{"compound": "MgZn7Ti8N16", "space_group": "P1", "method": "r2SCANh", "ρ [g/cm^3]": 4.72, "energy relative to competing phases [meV atom⁻¹]": 10}
{"compound": "Y4C7", "space_group": "P21/c", "method": "r2SCAN+rVV10", "surface energy of the most stable facet and termination [J/m²]": 1.11, "WF of the most easily formed facet in its most stable termination [eV]": 3.42}
{"compound": "YIrCu", "space_group": "Pnma", "system": "(101) surface", "method": "r2SCAN+rVV10", "E_vac − EF [eV]": 4.33}
{"compound": "Ca4Sb2Te(110) surface", "space_group": "Fd-3m", "method": "r2SCAN+rVV10", "remark": "may be polar", "γ_surf [J/m²]": 0.66}